Compound & Space group & Case & Method & Result \\
\hline
CaPb2I6 & I-4m2 & start: r²SCAN & G0W0 from r2SCAN & lowest direct r2SCAN+G0W0 bandgap 2.87 eV; difference between the direct and fundamental band gaps (G0W0 from r2SCAN) 0.00 eV \\
Hf₂CuSb₃ & P-4m2 & (110) surface plane & GGA-PBE & γ_surf 0.58 J m⁻² \\